Simulation summary

SOGGA gives a neutral iron-site vacancy (next to 4 Fe and 8 Pd) in orthorhombic Fe3Pd5 (Cmmm) (32 atoms/cell) an electronic density of states near the Fermi level (within about 0.4 eV) of 0.912 states/eV per atom, a spin polarization near the Fermi level of -59.75 %, a M_tot per cell of 41.39 μ_B and a largest local magnetic moment (spin contribution) of 3.210 μ_B. rev-vdW-DF2 predicts that substitutional sodium on the tin site in NiAs-type PtSn (P6_3/mmc) (1/16 substitution) has an electronic density of states near the Fermi level (within about 0.4 eV) of 0.361 states/eV per atom. DFT (PBEsol) predicts that substitutional potassium on the barium site in tetragonal BaTeSe2 (P4mm) (1/8 substitution) has an electronic density of states near the Fermi level (within about 0.4 eV) of 0.267 states/eV per atom. r2SCAN meta-GGA gives a neutral aluminum-site vacancy (next to 3 Al, 12 Fe and 1 Nb) in trigonal NbFe8Al3 (P3m1) (36 atoms/cell) an electronic density of states near the Fermi level (within about 0.4 eV) of 0.691 states/eV per atom, a spin polarization near the Fermi level of -19.53 %, a M_tot per cell of 50.92 μ_B and a largest local magnetic moment (spin contribution) of 2.520 μ_B. HSE06 hybrid DFT gives rhombohedral SnSb3 (R-3m) an electronic density of states near the Fermi level (within about 0.4 eV) of 0.275 states/eV per atom. r2SCAN+rVV10 predicts that a neutral native scandium interstitial in orthorhombic Sc2Ni5Cu5 (Pmmm) (24 atoms/cell) has an electronic density of states near the Fermi level (within about 0.4 eV) of 0.650 states/eV per atom. DFT (PBEsol) predicts that substitutional cobalt on the nickel site (next to 2 Ni and 10 Pt) in orthorhombic Pt13Ni3 (Amm2) (1/6 substitution) has an electronic density of states near the Fermi level (within about 0.4 eV) of 1.434 states/eV per atom, a spin polarization near the Fermi level of -23.53 %, a M_tot per cell of 12.27 μ_B and a largest local magnetic moment (spin contribution) of 2.132 μ_B. HISS gives a neutral aluminum antisite on the barium site (14-fold site) in hexagonal Ba4SrGaAl5 (P-6m2) (44 atoms/cell) an electronic density of states near the Fermi level (within about 0.4 eV) of 0.489 states/eV per atom. r2SCAN meta-GGA predicts that orthorhombic Au5Ag (Amm2) (remark: doubtful) has an electronic density of states near the Fermi level (within about 0.4 eV) of 0.286 states/eV per atom. r2SCAN+SOC gives Mg substituting for Zn (site 2 of 2) in Hf2Zn3Ga (Fmmm) (1 in 18) an electronic density of states near the Fermi level (within about 0.4 eV) of 0.408 states/eV per atom. OFR2 predicts that a neutral nitrogen interstitial defect in cubic Ni7Sn (Fm-3m) (32 atoms/cell) has an electronic density of states near the Fermi level (within about 0.4 eV) of 1.187 states/eV per atom, a spin polarization near the Fermi level of -35.88 %, a M_tot per cell of 8.436 μ_B and a largest local magnetic moment (spin contribution) of 0.680 μ_B. HSE06 hybrid DFT gives a neutral native yttrium interstitial in hexagonal Y6NiSb2 (P-62m) (27 atoms/cell) an electronic density of states near the Fermi level (within about 0.4 eV) of 0.608 states/eV per atom, a spin polarization near the Fermi level of 2.03 % and a largest local magnetic moment (spin contribution) of 0.320 μ_B.